Calculated properties

scalar-relativistic r²SCAN gives the isolated neutral Si–Si diatomic system (energies in the center-of-mass system, collision at zero impact parameter, lowest state found) (remark: not checked against measurements) a classical turning point at 1000 eV of 0.392 Å and a classical turning point at 3000 eV of 0.2386 Å.

PBEsol predicts that wurtzite AlN alloyed with In at 8.33% of the cation sites ((0001)-oriented film at +2% biaxial strain, single Al₄₄In₄N₄₈ special quasirandom structure) (remark: the same calculation in r2SCAN+rVV10 missed its lab check) has a kt² of 11.6 %.

r2SCAN gives charge-compensated Ga-doped tetragonal Hf₀.₅Zr₀.₅O₂ (P42/nmc) with Ga on 6.25% of cation sites and vacancies on 1.56% of O sites (εxx = εyy = -2% referred to the polar phase's (001) plane, this phase's own lowest-energy orientation, one SQS realization, Hf₁₅Zr₁₅Ga₂O₆₃) (remark: not checked against measurements; the tetragonal cell is distorted, and is tetragonal only on average) a direction-averaged optical permittivity of 4.80.

r²SCAN+rVV10//rev-vdW-DF2 predicts that the reaction SiIOH* → OH* + SiI* on Ru/Si-terminated CsCl-type RuSi(110) (remark: the same calculation in rev-vdW-DF2 missed its lab check; the saddle has no imaginary mode on a rigid slab) has an Ea from the adsorbed reactant of 0.97 eV.

r2SCAN gives an O vacancy (charge +1; the missing O was bonded to 2 Ga and 1 Zn; nearest metals Ga at 1.9 Å, Ga at 1.9 Å, Ga at 3.5 Å, Ga at 3.6 Å and Zn at 3.6 Å) in amorphous Ga-Zn mixed oxide with a molar Ga-to-Zn ratio of 1:1 (remark: not checked against measurements; a learned potential made the glass; the structure isn't a minimum in HSE06; this form is never the stable one in HSE06) an overall ESR hyperfine broadening from In, Ga and H nuclei (standard deviation σ) of 65.9 mT, a second-moment width √M2 of the full In, Ga and H ESR hyperfine envelope omitting the nucleus with the largest share of M2 of 23.2 mT and a fractional spin participation ratio in a supercell of approximately 160 atoms of 0.044.

HSE06 gives F_O in amorphous In-Ga-Zn-O (In:Ga:Zn = 3:1:2) (O position, pre-defect bond distances (Å): 1.85 (Ga), 2.02 (Zn), 2.05 (Zn), 2.11 (In), EC − EF = 0, ref. ½F₂ and ½O₂) (remark: a learned potential made the glass; not checked against measurements; one site in one model; the ion has left its site, so it's more like an interstitial near a neutral vacancy; includes a lasting rearrangement of the glass) an E_form, charge state -1 of 0.73 eV.

LAK on r²SCAN geometries predicts that an O atom (bonded to 1 In, 2 Ga and 1 Zn; 3.53 Å from the defect) at interstitial H (charge -1; as a hydroxyl; nearest metals Ga at 2.5 Å, Ga at 2.6 Å, Ga at 2.9 Å, Ga at 3.0 Å and Zn at 3.2 Å) in a-InGaZnO (In:Ga:Zn = 1:2:1) (remark: such values missed their lab check; a learned potential made the glass; metals trap two of the electrons, and in HSE06 such forms are almost never as stable as charge +1) has a nuclear quadrupole coupling constant C_Q of ¹⁷O of -2.50 MHz.

transition-state theory on optB88-vdW//r²SCAN+rVV10 gives tetrakis(dimethylamido)hafnium adsorbed on a full inhibitor layer of pyridine (bound by pyridine → C5H4N* + ½ H2; 4.5 per nm²), less one molecule per cell, on pristine (100) surface of TiN (1.78 nm² surface unit cell, gas-phase pressure of 10 Pa) (remark: not checked against measurements; its electronic state is in doubt; with estimated vibrations) a base-10 logarithm of the equilibrium fractional coverage of the intact adsorbate at 250 °C, without reactions of -7.7.

PBE0-D3(BJ)//ωB97X-D3(BJ) gives an intermediate of the gas-phase silylation IrCp(CO)2 + SiH4 → Ir(SiH3)(CO)2 + CpH (spin singlet, Ir-C retained and Ir-Si formed, other reacting bonds absent) (remark: not checked against measurements) a ΔH_298 with respect to the isolated reactants of 11.2 kJ mol⁻¹.

HSE06 predicts that a pair made of a B substitutional on Si and a B substitutional on Si in low quartz (silicon(IV) oxide) (charge -1, spin 1/2, about C1 symmetry, nucleus: Si with 4 O at 1.60 to 1.63 Å, 3.81 Å from the atom with the most spin) (remark: the isotropic part lacks core polarization) has a ²⁹Si HFC Axx (principal value of smallest magnitude) of -1.06 MHz, a ²⁹Si principal hyperfine coupling constant (intermediate in magnitude) of -1.27 MHz and a largest-magnitude principal value of the ²⁹Si hyperfine tensor of -2.86 MHz.

LDA gives tetragonal (P42/nmc) Hf0.5Zr0.5O2 with Ce on 6.25% of the cation sites (stress-free, one quasi-random Hf15Zr15Ce2O64 cell) (remark: not checked against measurements) a calculated bandgap (counting any defect levels) of 2.53 eV.

RPBE gives In at a substitutional site in body-centered cubic elemental tantalum (remark: the same calculation in PBEsol missed its lab check) a trace of the relaxation volume tensor of 3.4 Å^3, a dE_f/dε for biaxial strain in the (110) plane, tension positive of -39 meV/% and a formation energy change per unit tensile strain under [100] uniaxial stress of -10 meV/%.

B2GP-PLYP-D3(BJ)//ωB97X-D3(BJ) predicts that the gas-phase dissociative electron attachment e⁻ + HfCl4(OMe2) → HfCl3(OMe2) + Cl⁻ (remark: not checked against measurements) has a thermochemical reaction threshold ΔE(0 K) of 1.67 eV.

non-spin-polarized r²SCAN+rVV10//rev-vdW-DF2 predicts that the AlH(CH₃)* → Al(CH₃)* + H* reaction on CoAl(110) (remark: the same calculation in rev-vdW-DF2 missed its lab check; these minima needn't be the lowest) has a forward Eb with the local minimum just ahead of the TS on the path as initial state of 0.037 eV and a barrier of the reverse reaction from the nearest minimum on the product side of the transition state of 0.130 eV.

ωB97X-D3(BJ) predicts that TS(Ir(CH₂CHCH₂)(CO)₃ + H₂O → IrH(CH₂CHCH₂)(OH)(CO)₃, gas-phase oxidative addition) (reaction path with spin multiplicity 1) has a magnitude of the imaginary vibrational frequency of 1423 cm⁻¹ and a Hirshfeld charge of the first reactant fragment of 0.14 e.

CCSD(T)//ωB97X-D3(BJ) gives the gas-phase dissociative ionization e⁻ + GeH2(NMe3) → GeH2 + NMe3⁺ + 2 e⁻ (remark: not checked against measurements) a thermochemical reaction threshold ΔE(0 K) of 9.06 eV.

rev-vdW-DF2 gives the band of the antisymmetric C-H stretch of CH3 bonded to Si (6 modes per cell) at the reacting site after the step O-H* + SiMe3(NMe2) → O-SiMe3* + HNMe2 on hydroxylated bixbyite-phase In₂O₃(111) with 3.4 × 10¹⁴ bridging OH per cm² (cell area 1.8 nm²) (remark: not checked against measurements; the product may have lower forms) an absolute IR intensity A per cell (E-field perpendicular to the surface) of 31 km/mol.

RPBE//rev-vdW-DF2 predicts that the reaction Ni(cyclo[CCHCHCHCH])(NO)* → Ni(NO)* + cyclo[CCHCHCHCH]* on Ni/Si-terminated NiSi(111) (remark: this method puts whole depositions too far uphill) has a reaction energy E_rxn, non-interacting separate adsorbates of -0.55 eV.

rev-vdW-DF2 predicts that SiH₃F adsorbed on the Si-terminated (112) surface of tetragonal MoSi₂ has a vibrational zero-point energy change accompanying adsorption of 0.02 eV, a net Bader charge of the adsorbate of -0.05 e, an adsorbate-induced work function change, one adsorbate per 1.24 nm² of 0.32 eV and a wavenumber of the stiffest harmonic adsorbate mode of 2179 cm⁻¹.

PBEsol predicts that a pair made of a N substitutional on O and a vacant O site in ferroelectric orthorhombic hafnium dioxide (in the most stable geometry along its diffusion pathway) (remark: a rival form or path lies close; not checked against measurements) has a lowest principal elastic dipole moment at charge -1 and EF = Ev (positive sign: defect expands the lattice) of -1.1 eV, a median eigenvalue of Pij for q = -1 and EF = Ev (positive = lattice expansion) of -0.8 eV and a largest principal value of the elastic dipole tensor in charge state -1 with the Fermi level at the VBM (positive for lattice expansion) of 3.6 eV.

r2SCAN gives an O atom (bonded to 1 In and 3 Zn; 3.68 Å from the defect) at interstitial H (charge +1; as a hydroxyl; nearest metals In at 2.7 Å, Zn at 2.8 Å, In at 2.8 Å, In at 3.1 Å and In at 3.1 Å) in non-crystalline InGaZnO₄ formed by cooling at 270 kelvin per picosecond (remark: not checked against measurements; a learned potential made the glass; includes a lasting rearrangement of the glass; without the cell's charged background, about 0.2 eV higher per unit of positive charge; with the core hole its sign may differ) an initial-state chemical shift of the O 1s binding energy from its mean in the defect-free film of 0.36 eV and an initial-state oxygen 1s core-electron binding energy minus that of the same atom without the defect of 0.04 eV.

B2GP-PLYP-D3(BJ)//ωB97X-D3(BJ) predicts that the gas-phase dissociative ionization e⁻ + InMe(SiMe3) → InMe + SiMe3⁺ + 2 e⁻ (remark: not checked against measurements) has a thermochemical reaction threshold ΔE(0 K) of 7.24 eV.

CCSD(T)//ωB97X-D3(BJ) predicts that the gas-phase electron-impact dissociative ionization Y(NH₂)₂ + e⁻ → NH₂⁺ + Y(NH₂) + 2e⁻ (remark: not checked against measurements) has a thermochemical reaction threshold ΔE(0 K) of 14.68 eV.

r2SCAN gives a Mn substitutional on Ga in gallium mononitride (total magnetization (μB): 3 for q = +1, 4 for q = 0) a mass-weighted lattice relaxation ΔQ between the +1 and 0 charge states of 1.30 amu^½ Å and a maximum atomic displacement between charge states +1 and 0 of 0.13 Å.